First-principles data

Formula, Symmetry, Method, Remark, top zone-centre optical mode [1/cm]
Co3CuN, Pm-3m, PET-OMat-S (machine-learned potential), without LO-TO splitting, 581
trigonal WGaAlO6, "P-31c, No. 163", DFT (PBEsol), without LO-TO splitting, 818
tetragonal In4Ag3LiBa2, "P-4m2, No. 115", PET-OMat-S (machine-learned potential), without LO-TO splitting, 282
Cd4SSe2Te, R3m, PET-MAD-S 1.6 (machine-learned potential), without LO-TO splitting, 266
tetragonal GaCd2LiSe4, "I-4, No. 82", DFT (LDA), without LO-TO splitting, 399
cubic InAg7, "Fm-3m, No. 225", DFT (PBEsol), without LO-TO splitting, 174
trigonal Ni2Co, "P-3m1, No. 164", EAM (force field), without LO-TO splitting, 278
Pu2Ni, P-62m, PET-OMat-S (machine-learned potential), not the ground state; without LO-TO splitting, 160
Li2RaSiSe4, I-42m, DFT (PBEsol), without LO-TO splitting, 406
orthorhombic Ga2Cu3Pt3, "Pmmm, No. 47", DFT (PBEsol), without LO-TO splitting, 219
monoclinic NiAuS2, "P2/c, No. 13", DFT (PBEsol), without LO-TO splitting, 388
orthorhombic Cu5Pt2Ni, "Pmmm, No. 47", EAM (force field), doubtful: it relaxed to a cell whose proportions differ from the given one's by over 8%; without LO-TO splitting, 282